Task: estimate the harmonic transition-state theory on rev-vdW-DF2 result for the elementary step SiN(CH3)2* → N(CH3)2* + Si* on the Si-terminated (111) surface of NiSi2 (remark: this method missed its lab check on barriers).
Answer: log10(kf/s⁻¹) at 200 °C 6.8, log10(kf/s⁻¹) at 300 °C 7.9, log10(kf/s⁻¹) at 400 °C 8.7 and lg(k_rev/s⁻¹) at 300 °C, site-normalised, unit coverages 5.8